formula	symmetry	case	functional	remark	isotropic ⁹¹Zr hyperfine coupling a [MHz]
monoclinic O₂Zr	-	Y_Zr-Hᵢ associate, charge -1, spin 1/2, about C1 symmetry, nucleus: Zr with 7 O at 2.14 to 2.26 Å and 1 H at 2.35 Å, with the most spin	DD-PBE0 on HSE06 geometries	hardly checked against measurements for such a metal; this charge is never the stable one; much of the isotropic part may be the PAW potential's error; the isotropic part is numerically unsure by about 3 MHz; the orbital term is left out, and may be large; the isotropic part lacks core polarization	59.2
HfZrO4	Pc	Y on Zr's site next to a vacancy of O, polar orthorhombic phase, Hf and Zr in alternate (001) planes, charge 0, spin 1/2, on the O site with 1 Hf and 2 Zr at a mean 2.11 Å, about C1 symmetry, nucleus: Zr with 6 O at 2.01 to 2.25 Å, 3.59 Å from the atom with the most spin	HSE	the isotropic part is numerically unsure by about 3 MHz; the isotropic part lacks core polarization	-40.1
cubic O₃Y₂	Ia3̄, No. 206	Si_Y-Zr_Y associate, charge +1, spin 1/2, on the Y site with 6 O at a mean 2.28 Å and the Y site with 6 O at a mean 2.28 Å, about C1 symmetry, nucleus: Zr with 6 O at 2.05 to 2.76 Å, part of the defect and with the most spin	r²SCAN on HSE06 geometries	hardly checked against measurements for such a metal; this charge is never the stable one; much of the isotropic part may be the PAW potential's error; the isotropic part is numerically unsure by about 3 MHz; the orbital term is left out, and may be large; the isotropic part lacks core polarization; in a test radical the isotropic part was over 25% off the all-electron value	-127
2H-AlN	-	S_N-Zr_Al associate, charge -1, spin 1/2, about C1 symmetry, nucleus: Zr with 4 N at 2.13 to 2.50 Å and 1 S at 2.42 Å, part of the defect and with the most spin	r²SCAN on HSE06 geometries	hardly checked against measurements for such a metal; the ground state is unsure; much of the isotropic part may be the PAW potential's error; the isotropic part is numerically unsure by about 3 MHz; the orbital term is left out, and may be large; the isotropic part lacks core polarization; in a test radical the isotropic part was over 25% off the all-electron value	43.0